## BaNbF6 (space group R-3m)
r²SCAN results
Nb–F nearest-neighbor distance: 1.98 Å
Ba–F nearest-neighbor distance: 2.59 Å

## HfGa3 (space group Pm-3m)
r²SCAN results
Hf–Ga nearest-neighbor distance: 2.87 Å

## Sn3SeS3 (space group P2_1/m)
r²SCAN+rVV10 results
Sn–S nearest-neighbor distance: 2.54 Å
Sn–Se nearest-neighbor distance: 2.64 Å

## Ca3Rh2Ga4 (space group C2/m)
r²SCAN results
Rh–Ga nearest-neighbor distance: 2.50 Å
Ca–Ga nearest-neighbor distance: 3.10 Å

## Ti2MnIr2CuGa2 (space group P-4m2)
r²SCAN results
Ti–Cu nearest-neighbor distance: 2.62 Å
Ti–Ir nearest-neighbor distance: 2.62 Å
Ir–Ga nearest-neighbor distance: 2.63 Å
Mn–Ga nearest-neighbor distance: 2.67 Å

## CaLaNi17 (space group R3m)
r²SCAN results
dNN(Ni–Ni): 2.34 Å
Ca–Ni nearest-neighbor distance: 2.92 Å
La–Ni nearest-neighbor distance: 2.96 Å

## Ti6NbBi (space group Amm2)
r²SCAN results
dNN(Ti–Ti): 2.74 Å
Ti–Nb nearest-neighbor distance: 2.76 Å
Ti–Bi nearest-neighbor distance: 2.90 Å

## Sc12Cu5Sn (space group Immm)
r²SCAN results
dNN(Cu–Cu): 2.40 Å
Sc–Cu nearest-neighbor distance: 2.54 Å
Sc–Sn nearest-neighbor distance: 3.12 Å

## Cs2Sc2PaS6 (space group C2/m)
r²SCAN+rVV10 results
Sc–S nearest-neighbor distance: 2.61 Å
Pa–S nearest-neighbor distance: 2.72 Å
Cs–S nearest-neighbor distance: 3.43 Å

## Mg4Pd5Au (space group P4/mmm)
r²SCAN results
Mg–Pd nearest-neighbor distance: 2.68 Å
Pd–Au nearest-neighbor distance: 2.79 Å

## Zr2Pd4Cu3 (space group C2/m)
r²SCAN results
dNN(Cu–Cu): 2.56 Å
Pd–Cu nearest-neighbor distance: 2.67 Å
Zr–Cu nearest-neighbor distance: 2.74 Å

## Nb2PtS5 (space group C2/m)
r²SCAN results
Pt–S nearest-neighbor distance: 2.33 Å
Nb–S nearest-neighbor distance: 2.45 Å